Computed values

When a phosphorus-on-nitrogen substitution (site 2 of 2) in CrWN₂ [#8] (substitution level 1/16) is calculated with PBEsol+DMFT, the max. long-lived d moment (PM state) is 2.276 μ_B and the instantaneous d-shell moment (maximum over sites) is 2.748 μ_B.